Relaxed structures from a DFT study of interstitial C at the Si core of the Lomer edge dislocation in SiC (F-43m)

They can include metastable forms and reference structures, such as a clean host or a free molecule. Learned potentials proposed many of the starting structures, and made any amorphous part.

The defect in the dipole's cell (C281Si280, charge -2), relaxed in r2SCAN:
561
Lattice="15.3561 -15.482 -1.5404 15.3562 15.482 1.5401 0 0 12.3218" pbc="T T T"
Si 15.302 -13.817 -0.001
C 16.951 -12.72 0
C 13.905 -12.648 0
Si 15.737 -9.39 0.001
Si 18.81 -9.431 0.003
Si 12.73 -9.311 0
Si 9.724 -9.199 0
C 14.269 -8.258 0
C 17.301 -8.296 0.003
C 20.411 -8.336 0.008
C 8.184 -8.185 0
C 11.264 -8.199 0
Si 6.653 -5.141 -0.002
Si 9.726 -5.144 -0.002
Si 12.74 -5.065 0
Si 15.742 -4.991 0.002
Si 18.825 -4.948 0.002
Si 21.967 -4.887 0
Si 25.116 -4.889 -0.001
C 8.19 -4.157 -0.004
C 11.204 -4.053 -0.002
C 5.183 -4.037 -0.004
C 14.183 -3.916 0.003
C 17.227 -3.863 0.001
C 20.347 -3.794 0.001
C 26.744 -3.794 -0.001
C 23.545 -3.698 0
Si 7.071 -0.977 -0.004
Si 9.369 -1.006 -0.002
Si 4.171 -0.661 0.001
Si 12.284 -0.73 0.023
Si 1.114 -0.579 0.001
Si 15.289 -0.595 0
Si 18.374 -0.522 0
Si 28.723 -0.515 0
Si 21.557 -0.369 0
Si 25.532 -0.367 -0.001
C 10.662 0.276 0.045
C 15.059 -14.903 1.54
Si 14.067 -11.559 1.54
Si 17.114 -11.627 1.54
C 18.747 -10.554 1.541
C 15.655 -10.484 1.54
C 12.671 -10.368 1.54
Si 8.185 -7.17 1.539
Si 11.269 -7.176 1.539
Si 14.286 -7.189 1.54
Si 17.323 -7.188 1.542
Si 20.426 -7.196 1.544
Si 23.54 -7.216 1.539
C 6.64 -6.162 1.538
C 9.732 -6.165 1.538
C 12.777 -6.114 1.54
C 15.79 -6.082 1.542
C 18.864 -6.07 1.543
C 21.987 -6.04 1.541
Si 8.192 -3.148 1.535
Si 5.258 -2.993 1.537
Si 11.138 -3.014 1.543
Si 14.069 -2.837 1.549
Si 17.111 -2.759 1.541
Si 20.264 -2.667 1.541
Si 26.826 -2.669 1.54
Si 23.543 -2.54 1.54
C 6.774 -2.021 1.531
C 9.621 -2.045 1.541
C 3.923 -1.748 1.54
C 15.491 -1.681 1.542
C 18.577 -1.616 1.541
C 28.521 -1.611 1.54
C 21.781 -1.482 1.54
C 25.312 -1.481 1.54
Si 10.214 1.397 1.509
Si 6.216 1.454 1.53
Si 3.031 1.604 1.538
Si 13.356 1.583 1.532
Si 16.431 1.659 1.538
Si 19.443 1.76 1.539
Si 27.642 1.761 1.54
Si 22.254 2.087 1.54
Si 24.83 2.088 1.54
C 8.132 2.422 1.513
C 11.625 2.646 1.535
C 4.75 2.665 1.539
C 14.78 2.754 1.538
C 17.824 2.832 1.539
C 20.703 3.053 1.54
C 26.381 3.053 1.54
C 23.542 3.325 1.54
Si 9.741 5.921 1.531
Si 6.588 5.965 1.55
Si 12.9 6.03 1.535
Si 15.984 6.088 1.539
Si 18.994 6.169 1.54
Si 22.001 6.283 1.54
C 8.178 7.102 1.538
C 11.291 7.115 1.534
C 14.415 7.176 1.538
C 17.455 7.224 1.539
C 20.46 7.284 1.54
Si 19.001 10.427 1.538
Si 12.905 10.528 1.539
Si 15.997 10.497 1.539
C 14.511 11.622 1.54
C 17.564 11.583 1.54
C 12.492 -1.792 1.559
Si 15.308 -13.816 3.08
C 16.959 -12.72 3.08
C 13.909 -12.648 3.08
Si 15.743 -9.392 3.08
Si 18.821 -9.438 3.08
Si 12.732 -9.312 3.08
Si 9.724 -9.199 3.08
C 14.272 -8.261 3.079
C 17.309 -8.302 3.08
C 20.425 -8.349 3.08
C 8.184 -8.185 3.079
C 11.265 -8.2 3.079
Si 6.649 -5.145 3.079
Si 9.724 -5.148 3.079
Si 12.74 -5.069 3.082
Si 15.741 -4.992 3.083
Si 18.823 -4.946 3.081
Si 21.967 -4.886 3.08
Si 25.117 -4.889 3.08
C 8.186 -4.161 3.077
C 11.203 -4.059 3.083
C 5.178 -4.043 3.078
C 14.18 -3.918 3.086
C 17.224 -3.861 3.081
C 20.346 -3.793 3.081
C 26.744 -3.795 3.08
C 23.545 -3.697 3.08
Si 7.043 -1.02 3.075
Si 9.349 -1.036 3.075
Si 4.176 -0.665 3.079
Si 12.22 -0.691 3.08
Si 1.119 -0.579 3.08
Si 15.265 -0.59 3.079
Si 18.364 -0.52 3.08
Si 28.726 -0.515 3.08
Si 21.554 -0.369 3.08
Si 25.533 -0.367 3.08
C 5.89 0.39 3.078
C 10.498 0.371 3.081
C 2.789 0.521 3.08
C 13.593 0.508 3.079
C 16.676 0.575 3.08
C 19.766 0.675 3.08
C 27.322 0.676 3.08
C 22.724 1.07 3.08
C 24.361 1.07 3.08
Si 8.174 3.568 3.07
Si 4.894 3.768 3.079
Si 11.472 3.75 3.075
Si 14.612 3.845 3.078
Si 17.659 3.918 3.079
Si 20.608 4.103 3.08
Si 26.473 4.105 3.08
Si 23.54 4.291 3.08
C 6.581 4.789 3.08
C 9.774 4.768 3.075
C 12.973 4.916 3.078
C 16.069 4.995 3.079
C 19.054 5.113 3.08
C 22.012 5.276 3.08
C 25.069 5.276 3.08
Si 11.29 8.266 3.078
Si 14.403 8.287 3.079
Si 17.445 8.294 3.079
Si 20.459 8.307 3.079
C 9.74 9.438 3.079
C 12.859 9.401 3.079
C 15.941 9.403 3.079
C 18.954 9.376 3.078
Si 14.629 12.724 3.08
Si 17.688 12.669 3.08
C 16.257 13.814 3.081
C 15.059 -14.903 4.62
Si 14.067 -11.559 4.62
Si 17.114 -11.627 4.621
C 18.747 -10.554 4.62
C 15.655 -10.484 4.62
C 12.67 -10.368 4.62
Si 8.184 -7.171 4.62
Si 11.268 -7.177 4.62
Si 14.287 -7.192 4.62
Si 17.324 -7.189 4.619
Si 20.427 -7.196 4.616
Si 23.54 -7.216 4.621
C 6.638 -6.163 4.62
C 9.73 -6.166 4.62
C 12.778 -6.118 4.62
C 15.791 -6.086 4.619
C 18.865 -6.071 4.618
C 21.987 -6.04 4.62
Si 8.188 -3.159 4.62
Si 5.254 -2.999 4.62
Si 11.129 -3.013 4.62
Si 14.054 -2.827 4.62
Si 17.105 -2.758 4.62
Si 20.261 -2.667 4.62
Si 26.827 -2.669 4.62
Si 23.542 -2.54 4.62
C 6.774 -2.029 4.62
C 9.61 -2.042 4.62
C 12.461 -1.768 4.62
C 3.926 -1.748 4.62
C 15.478 -1.675 4.62
C 18.571 -1.614 4.62
C 28.522 -1.611 4.62
C 21.778 -1.482 4.62
C 25.313 -1.481 4.62
Si 6.229 1.443 4.62
Si 10.153 1.427 4.62
Si 3.041 1.604 4.62
Si 13.336 1.593 4.62
Si 16.422 1.662 4.62
Si 19.439 1.76 4.62
Si 27.645 1.762 4.62
Si 22.253 2.087 4.62
Si 24.83 2.088 4.62
C 8.171 2.407 4.62
C 4.767 2.662 4.621
C 11.603 2.651 4.619
C 14.77 2.755 4.619
C 17.819 2.832 4.62
C 20.701 3.052 4.62
C 26.382 3.053 4.62
C 23.542 3.325 4.62
Si 6.612 5.944 4.62
Si 9.747 5.93 4.62
Si 12.902 6.033 4.619
Si 15.983 6.087 4.619
Si 18.993 6.169 4.62
Si 22 6.283 4.62
C 8.184 7.102 4.62
C 11.295 7.118 4.62
C 14.416 7.176 4.619
C 17.455 7.224 4.619
C 20.46 7.284 4.62
Si 18.998 10.424 4.619
Si 12.904 10.527 4.62
Si 15.996 10.496 4.62
C 14.51 11.621 4.62
C 17.563 11.582 4.62
Si 15.302 -13.817 6.161
C 16.951 -12.72 6.161
C 13.905 -12.648 6.161
Si 15.738 -9.39 6.16
Si 18.811 -9.432 6.157
Si 12.73 -9.312 6.16
Si 9.723 -9.199 6.16
C 14.269 -8.259 6.16
C 17.302 -8.298 6.158
C 20.411 -8.337 6.152
C 8.184 -8.185 6.161
C 11.264 -8.199 6.16
Si 6.649 -5.145 6.162
Si 9.724 -5.148 6.161
Si 12.74 -5.07 6.158
Si 15.741 -4.993 6.157
Si 18.823 -4.948 6.158
Si 21.966 -4.887 6.16
Si 25.116 -4.889 6.16
C 8.186 -4.161 6.163
C 11.203 -4.06 6.157
C 5.178 -4.043 6.162
C 14.181 -3.918 6.154
C 17.224 -3.863 6.159
C 20.345 -3.793 6.16
C 26.743 -3.795 6.16
C 23.544 -3.698 6.16
Si 7.043 -1.02 6.166
Si 9.349 -1.037 6.165
Si 4.176 -0.665 6.162
Si 12.22 -0.691 6.16
Si 1.119 -0.579 6.161
Si 15.266 -0.591 6.161
Si 18.364 -0.521 6.161
Si 28.726 -0.515 6.16
Si 21.554 -0.369 6.161
Si 25.533 -0.367 6.16
C 5.89 0.39 6.163
C 10.499 0.371 6.159
C 2.789 0.521 6.161
C 13.594 0.508 6.16
C 16.676 0.575 6.16
C 19.766 0.675 6.16
C 27.322 0.676 6.16
C 22.724 1.07 6.16
C 24.361 1.07 6.16
Si 8.174 3.568 6.17
Si 4.894 3.768 6.161
Si 11.472 3.75 6.164
Si 14.612 3.846 6.161
Si 17.659 3.918 6.16
Si 20.608 4.104 6.161
Si 26.473 4.105 6.16
Si 23.54 4.292 6.16
C 6.58 4.789 6.16
C 9.774 4.768 6.164
C 12.973 4.916 6.161
C 16.069 4.995 6.16
C 19.054 5.114 6.16
C 22.011 5.276 6.16
C 25.069 5.276 6.16
Si 11.289 8.266 6.162
Si 14.403 8.286 6.16
Si 17.444 8.293 6.16
Si 20.458 8.307 6.16
C 9.74 9.438 6.161
C 12.858 9.401 6.161
C 15.94 9.402 6.16
C 18.953 9.375 6.16
Si 14.63 12.724 6.16
Si 17.689 12.669 6.16
C 16.26 13.815 6.16
C 15.05 -14.904 7.701
Si 14.058 -11.559 7.701
Si 17.094 -11.625 7.702
C 15.642 -10.481 7.7
C 18.719 -10.542 7.698
C 12.665 -10.367 7.7
Si 8.185 -7.17 7.701
Si 11.268 -7.176 7.701
Si 14.284 -7.189 7.7
Si 17.32 -7.188 7.699
Si 20.423 -7.195 7.698
Si 23.536 -7.215 7.7
C 6.639 -6.162 7.703
C 9.731 -6.164 7.702
C 12.776 -6.113 7.7
C 15.788 -6.082 7.699
C 18.862 -6.071 7.699
C 21.984 -6.04 7.7
Si 8.192 -3.148 7.705
Si 5.258 -2.993 7.704
Si 11.138 -3.014 7.696
Si 14.069 -2.837 7.691
Si 17.112 -2.76 7.699
Si 20.263 -2.667 7.7
Si 26.826 -2.669 7.7
Si 23.542 -2.54 7.7
C 6.774 -2.021 7.709
C 9.622 -2.045 7.699
C 12.493 -1.793 7.681
C 3.923 -1.748 7.701
C 15.492 -1.681 7.697
C 18.577 -1.616 7.7
C 28.521 -1.611 7.7
C 21.781 -1.482 7.7
C 25.312 -1.481 7.7
Si 10.215 1.397 7.73
Si 6.216 1.453 7.711
Si 3.031 1.604 7.703
Si 13.356 1.583 7.707
Si 16.431 1.66 7.702
Si 19.443 1.76 7.701
Si 27.642 1.761 7.701
Si 22.253 2.087 7.701
Si 24.83 2.088 7.7
C 8.131 2.422 7.727
C 11.625 2.646 7.703
C 4.75 2.665 7.702
C 14.78 2.754 7.7
C 17.824 2.832 7.7
C 20.703 3.053 7.701
C 26.381 3.053 7.7
C 23.542 3.326 7.701
Si 9.741 5.921 7.709
Si 6.588 5.965 7.691
Si 12.9 6.03 7.704
Si 15.984 6.088 7.701
Si 18.994 6.17 7.701
Si 22 6.283 7.701
C 8.178 7.101 7.702
C 11.291 7.114 7.705
C 14.415 7.176 7.701
C 17.455 7.225 7.701
C 20.46 7.284 7.701
Si 18.998 10.424 7.701
Si 12.904 10.528 7.701
Si 15.996 10.496 7.7
C 14.51 11.622 7.7
C 17.563 11.582 7.701
Si 15.286 -13.815 9.241
C 16.91 -12.719 9.241
C 13.891 -12.648 9.241
Si 15.734 -9.389 9.241
Si 18.804 -9.431 9.241
Si 12.728 -9.311 9.241
Si 9.723 -9.199 9.241
C 14.266 -8.257 9.241
C 17.297 -8.295 9.241
C 20.406 -8.336 9.241
C 8.184 -8.185 9.241
C 11.263 -8.198 9.241
Si 6.653 -5.141 9.243
Si 9.726 -5.144 9.242
Si 12.74 -5.065 9.241
Si 15.742 -4.991 9.239
Si 18.824 -4.949 9.241
Si 21.966 -4.887 9.241
Si 25.116 -4.889 9.24
C 8.19 -4.157 9.244
C 11.204 -4.053 9.242
C 5.183 -4.037 9.245
C 14.183 -3.916 9.237
C 17.227 -3.863 9.24
C 20.346 -3.794 9.241
C 26.743 -3.794 9.24
C 23.544 -3.698 9.241
Si 7.071 -0.977 9.245
Si 9.369 -1.006 9.242
Si 4.171 -0.661 9.24
Si 12.285 -0.73 9.216
Si 1.114 -0.579 9.24
Si 15.289 -0.596 9.24
Si 18.374 -0.522 9.241
Si 28.723 -0.515 9.24
Si 21.557 -0.369 9.241
Si 25.532 -0.367 9.24
C 10.663 0.276 9.195
C 5.862 0.395 9.245
C 2.773 0.518 9.241
C 13.644 0.489 9.238
C 16.698 0.57 9.24
C 19.776 0.673 9.24
C 27.318 0.675 9.241
C 22.727 1.07 9.241
C 24.362 1.071 9.241
Si 8.065 3.636 9.233
Si 4.848 3.775 9.24
Si 14.62 3.843 9.243
Si 17.663 3.918 9.241
Si 20.609 4.104 9.241
Si 26.47 4.106 9.241
Si 23.54 4.292 9.241
C 6.52 4.834 9.226
C 12.973 4.913 9.243
C 16.073 4.996 9.24
C 19.056 5.114 9.241
C 22.012 5.277 9.241
C 25.067 5.277 9.241
Si 11.289 8.267 9.242
Si 14.403 8.287 9.241
Si 17.445 8.294 9.241
Si 20.459 8.307 9.242
C 9.738 9.438 9.241
C 12.858 9.402 9.241
C 15.941 9.403 9.241
C 18.954 9.376 9.243
Si 14.629 12.725 9.24
Si 17.688 12.669 9.241
C 16.258 13.815 9.24
Si 11.482 3.724 9.254
C 9.754 4.747 9.258
C 15.05 -14.904 10.781
Si 14.058 -11.559 10.781
Si 17.094 -11.625 10.78
C 15.642 -10.48 10.782
C 18.719 -10.542 10.785
C 12.665 -10.367 10.781
Si 8.186 -7.17 10.781
Si 11.269 -7.175 10.781
Si 14.284 -7.189 10.782
Si 17.32 -7.187 10.783
Si 20.423 -7.195 10.784
Si 23.536 -7.215 10.781
C 6.64 -6.163 10.781
C 9.732 -6.165 10.781
C 12.777 -6.113 10.781
C 15.789 -6.081 10.782
C 18.863 -6.07 10.783
C 21.985 -6.039 10.782
Si 8.197 -3.141 10.781
Si 5.268 -2.98 10.781
Si 11.139 -3.001 10.781
Si 14.072 -2.835 10.781
Si 17.115 -2.761 10.781
Si 20.265 -2.668 10.781
Si 26.826 -2.669 10.781
Si 23.543 -2.54 10.781
C 6.791 -2.003 10.781
C 9.618 -2.028 10.781
C 12.498 -1.787 10.781
C 3.925 -1.745 10.781
C 15.499 -1.683 10.781
C 18.581 -1.617 10.781
C 28.52 -1.611 10.781
C 21.783 -1.483 10.781
C 25.312 -1.481 10.781
Si 10.433 1.261 10.781
Si 6.069 1.498 10.781
C 8.683 1.496 10.779
Si 2.983 1.612 10.782
Si 13.411 1.577 10.78
Si 16.45 1.659 10.781
Si 19.45 1.759 10.781
Si 27.636 1.761 10.781
Si 22.255 2.087 10.781
Si 24.828 2.088 10.781
C 7.712 2.545 10.782
C 11.728 2.613 10.78
C 4.629 2.676 10.782
C 14.82 2.751 10.78
C 17.838 2.832 10.78
C 20.708 3.054 10.781
C 26.377 3.054 10.781
C 23.542 3.326 10.781
Si 9.735 5.925 10.781
Si 6.582 5.968 10.782
Si 12.9 6.031 10.78
Si 15.984 6.088 10.781
Si 18.994 6.169 10.781
Si 22 6.283 10.781
C 8.173 7.104 10.781
C 11.29 7.116 10.781
C 14.415 7.176 10.781
C 17.455 7.224 10.781
C 20.46 7.284 10.781
Si 19.001 10.427 10.783
Si 12.904 10.529 10.781
Si 15.997 10.497 10.781
C 14.511 11.622 10.781
C 17.564 11.583 10.781
C 5.862 0.396 12.318
C 2.773 0.518 12.322
C 13.643 0.49 12.322
C 16.698 0.57 12.321
C 19.776 0.673 12.321
C 27.318 0.675 12.322
C 22.727 1.07 12.321
C 24.362 1.071 12.321
Si 8.066 3.636 12.328
Si 11.481 3.724 12.307
Si 4.847 3.776 12.323
Si 14.621 3.843 12.317
Si 17.663 3.918 12.32
Si 20.609 4.104 12.321
Si 26.47 4.106 12.321
Si 23.54 4.292 12.321
C 9.755 4.747 12.303
C 6.52 4.834 12.337
C 12.972 4.913 12.318
C 16.073 4.996 12.321
C 19.056 5.114 12.321
C 22.012 5.276 12.322
C 25.068 5.277 12.321
Si 11.289 8.267 12.319
Si 14.403 8.287 12.32
Si 17.445 8.294 12.321
Si 20.46 8.307 12.321
C 9.738 9.438 12.321
C 12.858 9.402 12.32
C 15.941 9.403 12.321
C 18.954 9.375 12.321
Si 14.63 12.725 12.321
Si 17.69 12.671 12.321
C 16.258 13.815 12.321
